Computed values

According to r2SCAN, the hydrogen interstitial in Ga<sub>2</sub>MoO<sub>6</sub> (P4<sub>2</sub>/mnm) has a V(host + one H atom) − V(host) of 6.7 Å³ and a change in total magnetization of the cell upon insertion of one H atom of 0.79 Bohr magnetons.
At the r2SCAN level, the hydrogen interstitial in MnFe<sub>5</sub> (Amm2) shows a V(host + one H atom) − V(host) of 1.7 Å³, a change in total magnetization of the cell upon insertion of one H atom of -0.42 Bohr magnetons and a decrease in total magnetic moment on adding one H atom of 0.42 Bohr magnetons.
According to r²SCAN+rVV10, the hydrogen interstitial in MgSnAsP (I2<sub>1</sub>2<sub>1</sub>2<sub>1</sub>) has a V(host + one H atom) − V(host) of 17.5 Å³ and a change in total magnetization of the cell upon insertion of one H atom of 0.00 Bohr magnetons.
According to r2SCAN, the hydrogen interstitial in ThFeAsN (P4/nmm) has a V(host + one H atom) − V(host) of 2.6 Å³ and a change in total magnetization of the cell upon insertion of one H atom of 0.97 Bohr magnetons.
At the r2SCAN level, the hydrogen interstitial in gadolinium gallium garnet (Gd<sub>3</sub>Ga<sub>5</sub>O<sub>12</sub>) shows a V(host + one H atom) − V(host) of 7.6 Å³ and a change in total magnetization of the cell upon insertion of one H atom of 0.03 Bohr magnetons.
According to r²SCAN+rVV10, interstitial H in In2AsP (P-4m2) has a V(host + one H atom) − V(host) of 10.7 Å³ and a change in total magnetization of the cell upon insertion of one H atom of 0.93 Bohr magnetons.
At the r2SCAN level, the hydrogen interstitial in IrGa<sub>3</sub> (P4<sub>2</sub>/mnm) shows a V(host + one H atom) − V(host) of 4.5 Å³ and a change in total magnetization of the cell upon insertion of one H atom of 0.00 Bohr magnetons.
At the r2SCAN level, interstitial H in BaMn2P2 (I4/mmm) shows a V(host + one H atom) − V(host) of -0.1 Å³ and a change in total magnetization of the cell upon insertion of one H atom of 0.00 Bohr magnetons.